First-principles data

Within DFT (r2SCAN), polar orthorhombic (Pca21) HfO2 with Al on 6.25% of the cation sites and compensating vacancies on 1.56% of the O sites, with the dopants filling adjacent cation planes in turn, normal to the polar phase's b axis (stress-free, Hf30Al2O63 cell) is found to have a mean static permittivity (at fixed strain) of 22.5, a static permittivity along the long axis a (at fixed strain) of 18.4, a static permittivity along b (at fixed strain) of 24.3 and a static permittivity along the polar axis c (at fixed strain) of 24.8.
A Ga atom (bonded to 4 O; 3.60 Å from the defect) at interstitial H (charge +1; as a hydroxyl; nearest metals Ga at 2.6 Å, In at 2.8 Å, Ga at 2.9 Å, Zn at 3.0 Å and Zn at 3.4 Å) in a-InGaZnO$_4$ (low density, 4.75 g/cc) was studied in DFT (r2SCAN) (remark: not checked against measurements; a learned potential made the glass; without the cell's charged background, about 0.2 eV higher per unit of positive charge; with the core hole its sign may differ), where its initial-state Ga 1s binding-energy shift (relative to its element's mean in the defect-free film) equals 0.15 eV and its initial-state Ga 1s binding-energy shift (relative to the same atom without the defect) equals 0.09 eV.
hexagonal Zn$_2$Sc in P6$_3$/mmc was studied in rev-vdW-DF2 (remark: not checked against measurements), where its harmonic free energy of formation at 200 °C equals -0.340 eV/atom, its harmonic free energy of formation at 300 °C equals -0.336 eV/atom and its harmonic free energy of formation at 400 °C equals -0.333 eV/atom.
Within DFT-PBEsol, Ir_2 on Cl-terminated Si(100)-(2×1), one Cl per dimer atom (most stable isomer identified, with any surface reaction) (remark: the same calculation in r2SCAN+rVV10 missed its lab check; may include a change of the surface itself; an atom lies within the surface; it reacts with the surface, and a lower structure may well be missing) is found to have an energy per atom relative to the bulk metal of 1.30 eV and a binding energy per atom against free atoms (positive if bound) of 7.08 eV.
Within RPBE//rev-vdW-DF2, CH$_3$N(C)CH$_2$CNCH$_2$/Co(0001) (remark: the same calculation in rev-vdW-DF2 missed its lab check) is found to have a formation energy (against CH4(g), NH3(g) and H2(g)) of 8.69 eV.
Within DFT (r2SCAN), the H$_\text{i}$-H$_\text{i}$ associate in monoclinic hafnium(IV) oxide in P2$_1$/c (charge 0, atom: Hf with 2 H at 2.03 to 2.09 Å and 7 O at 2.07 to 2.25 Å, 2.0 Å from the defect) is found to have a Bader charge of Hf (ground state) of 2.63 e and a change in the Bader charge of Hf (from the perfect crystal) of -0.02 e.
the Σ17 (334)[1-10] symmetric tilt grain boundary in bcc W was studied in DFT (r2SCAN) (remark: this method missed its lab check), where its grain boundary energy equals 2.607 J/m² and its excess volume per area equals 0.29 Å.
ZnMe2 adsorbed on hydroxylated β-Ga2O3(010), with 5.8 terminal OH and 5.8 bridging OH per nm² (intact molecule, surface coverage 0.73 nm^-2) was studied in r2SCAN+rVV10 (remark: at best metastable, as a reacted form is lower in r2SCAN+rVV10), where its net Bader charge on the adsorbate equals -0.02 e and its vacuum level shift on adsorption equals 0.54 eV.
O vacancy with added N near the amorphous HfO$_2$/amorphous InGa$_3$Zn$_2$O$_8$ interface (5.8 angstroms inside the HfO$_2$ (amorphous) from interface 1) was studied in hybrid DFT (HSE06) (remark: one site in one model; shallow levels aren't counted; includes a wider rearrangement of the stack), where its stable charge with the Fermi level at the VBM of amorphous InGa3Zn2O8 equals 4 e and its stable charge with the Fermi level at the CBM of amorphous InGa3Zn2O8 equals -1 e.
Within r2SCAN on r2SCAN+rVV10 cells, hydrogenated amorphous silicon carbide (SiC:H) with 42% H (remark: the glass is a bond-switching model) is found to have a calculated gap with tail states of 3.09 eV.
a rearranged form of amorphous SiO2 with free OH, after adsorbing 5.5 HCl per nm² (1.45 nm² cell) was studied in r2SCAN+rVV10 (remark: a rebuilt layer, which a real surface needn't reach; one patch of a glass that a learned potential made), where its mean Bader charge (added H bonded to 1 O) equals 0.64 e and its mean H-O bond length (added H bonded to 1 O) equals 0.999 Å.
Within DFT (r2SCAN), an ordered alloy with Al substituting for 1 of 2 Ga atoms in gallium mononitride in P6$_3$mc (wurtzite-type, uncharged GaAlN$_2$ cell with P3m1 symmetry, Al ordered into full (0001) monolayers, shear plane (10-10), shear direction [-12-10], stress-free in all other components) (remark: on a coarse k-mesh that may miss the band edges) is found to have a band gap (from the highest filled to the lowest empty level, so zero if the guest adds carriers, at r2SCAN's highest stress) of 2.54 eV.